crystal, space group, functional, remark, result
SbOCl2Br, C2/m, r2SCAN+D3(BJ), doubtful, hole mass (harmonic mean over directions) 2.058 m_e
ZnRh2Mg, Fm-3m, HSE06 hybrid DFT, -, theoretical band gap 0.00 eV